First-principles data

PET-MAD-S 1.6 (machine-learned potential) gives zincblende gallium antimonide (uniaxially strained by +0.75% along [110]) a volume of 29 Å^3/atom.

r²SCAN predicts that tin carbide (No. 160) has an orientationally averaged effective hole mass (harmonic average) of 0.200 m₀.

When Sn3N4 (γ, spinel, Fd-3m) is measured, the band gap is 1.55 eV. SCAN predicts that tin(IV) nitride (No. 220) has a calculated band-gap energy of 0.5 eV.

PBE gives Si2CGe (P-4m2) (-1% uniaxial strain along [110]) (remark: doubtful) an electronic density of states near the Fermi level (within about 0.2 eV) of 0.091 states/eV per atom.

PBE gives ordered Cd0.2Zn0.8S0.8Se0.2 (No. 160) (+1.5% equibiaxial strain in (0001)) a CBM effective mass of 0.15 m₀.

PBE predicts that Hf3NbC4 (No. 221) has a min. optical phonon freq. at Γ (imag. as negative) of 155.1 cm-1.

PBEsol predicts that ordered Hf0.5Ti0.5O2 (No. 166) has a volume of 10 Å^3/atom.

PBE+D3(BJ) gives Bi4O3Te3 (No. 5) (remark: without LO-TO splitting) a maximum zone-center phonon frequency (no LO-TO splitting) of 409 cm-1.